Calculated properties

Within HSE06, Li2HfZn3 (space group P4/mmm, No. 123) is found to have a mean atomic volume of 15.9 A^3/atom. Within HSE06, MgAg3B (space group P63/mmc, No. 194) is found to have a computed band-gap energy of 0.00 eV. Within LDA, Cd2La2Sb2N (space group I4/mmm, No. 139) is found to have a mean atomic volume of 24.4 A^3/atom. Within HSE12s, Ta2MoN3 (space group R32, No. 155) is found to have an electronic DOS in a window of about ±0.4 eV centered on the Fermi energy of 0.302 states/eV per atom, an arithmetic mean of the Voigt and Reuss shear moduli of 235.5 GPa, an aggregate Young's modulus Y (VRH) of 587.8 GPa, a highest phonon frequency at q = 0 for the cell used in the calculation of 609.2 cm⁻¹, an excess enthalpy over a mechanical mixture of P-6m2 MoN and P-6m2 TaN of -10.20 meV per atom and a Voigt-Reuss-Hill Poisson ratio ν_VRH of 0.248.